{"compound": "ScSi", "space_group": "Pnma", "expt.": "ScSi (Cmcm): band gap 0 eV (metallic, no gap)", "method": "r2SCAN meta-GGA", "calculated VBM–CBM gap [eV]": 0.00}
{"compound": "Fr3KBr3Cl", "space_group": "Amm2", "method": "PET-MAD-S 1.6+D3(BJ) (machine-learned potential)", "remark": "doubtful: it relaxed to a cell whose proportions differ from the given one's by over 8%", "incompressibility [GPa]": 12}
{"compound": "Sc4O", "space_group": "Cmce", "method": "GGA-PBEsol", "min. optical phonon freq. at Γ (imag. as negative) [cm-1]": 110.3}
{"compound": "CoNi2Sn4(110) slab", "space_group": "C2/m", "system": "7.6-Å-thick slab", "method": "HSEsol+SOC", "remark": "doubtful: it includes the strain energy of another functional's geometry", "surface energy σ [J/m^2]": 1.45}